r²SCAN-L predicts that Sb2InSn [P4/mmm, tetragonal] has an atomic volume of 29 Å³/atom.
r²SCAN+D3(BJ)-ATM gives Sc3Ru2Ga [P4/mmm, tetragonal] (+1% (001) biaxial strain) an atomic volume of 17 Å³/atom.
PET-MAD-S 1.6 (machine-learned potential) predicts that ordered LaGe0.25Si0.75 [Pmm2, orthorhombic] (+0.75% (001) biaxial strain) has an atomic volume of 26 Å³/atom.
HSE06 predicts that CuCdGaS3 [Cm, monoclinic] has an atomic volume of 21 Å³/atom.